Calculated properties

According to r²SCAN, neutral aluminum on the arsenic site (Al_As) in Al2AsP (space group #115) (cell size N_atoms = 32) has a cell spin magnetic moment of 2 μ_B and a maximum atom-resolved spin moment of 0.181 μ_B.
At the MACE-MPA-0 (machine-learned potential) level, CaMg3F8 (space group #221) shows a V/N of 11.2 A^3/atom.
According to GGA-PBEsol, a (10-10)-oriented surface of Mg3Zn2CdTe6 (space group #157) (t_film = 6.7 Å) has an ionisation energy of 5.67 eV.
According to PBE+D3, a (110)-oriented surface of LiZn (space group #221) (t_film = 6.4 Å) has a density of states N(E) averaged over approximately EF ± 0.2 eV of 0.333 states/eV per atom.